DFT results

Ni2P2O7 [#15]
functional: r2SCAN+U
bulk modulus: 127 GPa

Fe3GaO6 [Cm]
functional: r2SCAN+U
bulk modulus: 167 GPa

Fe2Se3 [#167]
functional: r²SCAN
bulk modulus: 71 GPa

CuHgO2 [#88]
functional: r²SCAN
bulk modulus: 85 GPa